Calculated properties

According to HSE06, Se on Si's site near the interface of pseudomorphic Si0.75Ge0.25 on Si(001) (d = 2.0 Å into Si from interface 1, 4 bonded Si neighbours) (remark: one site in one model; this method missed its lab check) has a vertical level above valence band of Si0.75Ge0.25 (charge +2 to +1) of 0.31 eV, a relaxation energy after the vertical transition (charge +2 to +1) of 0.03 eV, a vertical level above valence band of Si0.75Ge0.25 (charge +1 to +2) of 0.25 eV, a relaxation energy after the vertical transition (charge +1 to +2) of 0.03 eV and a mass-weighted displacement ΔQ between the charge states (+2/+1) of 0.6 amu^½ Å.